We ran DFT (r2SCAN) on a neutral H interstitial in CaY2Ag6 (space group #191) (27-atom supercell, elemental reference states) and found that its E_form is -0.15 eV.
We ran r2SCAN+rVV10 on substitutional Ba on the Na site in Rb2Na2ThO4 (space group #12) (1 out of 6) and found that its substitutional energy is -0.40 eV.
When a neutral Si vacancy in V-phase Sc2AlSi2 (calculated in a cell of 30 atoms) is calculated with DFT-PBEsol, the density of electronic states g(E) within roughly 0.4 eV on either side of the Fermi level is 0.449 states/eV per atom.
When Pd3Sb2S2 (space group #199) is calculated with DFT-PBEsol, the density of electronic states g(E) within roughly 0.4 eV on either side of the Fermi level is 0.284 states/eV per atom.
We ran DFT (r2SCAN) on Ta2MoN3 (11-20) (space group #187) (5.8 Å thick film) and found that its mean nearest-neighbour (NN) spacing is 2.093 Å, its vertical distance between the film's topmost and bottommost nuclei is 4.213 Å and its shortest nearest-neighbor distance is 2.037 Å.
When half-Heusler TiNiSb (110) (6.2 Å thick film) is calculated with DFT-PBEsol, the density of electronic states g(E) within roughly 0.2 eV on either side of the Fermi level is 0.731 states/eV per atom.
When an ultrathin sheet of In4Se3S is calculated with vdW-DF-C09, the E_f is -0.47 eV atom⁻¹.
We ran MS0 on Ca2MgAsSb (100) (space group #36) (4.4 Å thick film) and found that its conduction band minimum below the vacuum level is 2.74 eV.